Calculated properties

- W (bcc) sigma-5 (310)[001] symmetric tilt boundary containing Sn, substituting for W 1.2 Å from the boundary plane, one solute atom per 0.79 nm²: r2SCAN (remark: this method missed its lab check) dopant or impurity segregation energy, bulk W substitutional site as zero (negative if trapped) -0.94 eV